Computed values

Q: What does HISS give for N_O in amorphous In-Ga-Zn-O (In:Ga:Zn = 4:2:3) (fourfold-coordinated O site, originally 1.88 Å from Ga, 2.05 and 2.06 Å from two Zn, 2.41 Å from In, Fermi level at the bottom of the conduction band, ½N₂ and ½O₂ as references) (remark: a learned potential made the glass; not checked against measurements, and a related check on crystals missed; one site in one model)?
A: The defect formation energy, q = +1 is 6.06 eV and the defect formation energy, q = -1 is 3.11 eV.